Calculated properties

We ran HSE06-D3(BJ)//r2SCAN+rVV10 on the reaction HfCl4 → HfCl3* + Cl* on bare amorphous Al$_2$O$_3$ surface (1.11 nm² cell) (remark: not checked against measurements; one patch of a glass that a learned potential made) and found that its reaction energy (from the separated reactants to the adsorbed products) is -3.43 eV.
We ran r2SCAN+rVV10//rev-vdW-DF2 on the reaction RhCp(CO)2* → Rh(cyclo[CCHCHCHCH])(CO)2* + H* on Rh(111) precovered with 5.7 CO per nm² (1.57 nm² cell) (remark: this method puts whole depositions too far uphill; the slab's lower magnetic state isn't used) and found that its reaction energy (each species adsorbed separately) is -0.76 eV.
We ran rev-vdW-DF2 on the reaction Co(CH3N(CH3)CH2CHN(CH3)CH3)Cl2* → CoCl2* + CH3N(CH3)CH2CHN(CH3)CH3* on Si-terminated CoSi2(111) (remark: this method puts whole depositions too far uphill; a bond is so stretched that an adsorbate may be little more than its pieces) and found that its reaction energy (each species adsorbed separately) is -0.46 eV.
We ran rev-vdW-DF2 on the reaction Rh(CH3CH(CH2)CH3)F3* → Rh(CH3CH(CH2)CH3)F2* + F* on Al/Rh-terminated RhAl(110) (remark: this method puts whole depositions too far uphill) and found that its reaction energy (each species adsorbed separately) is -0.07 eV.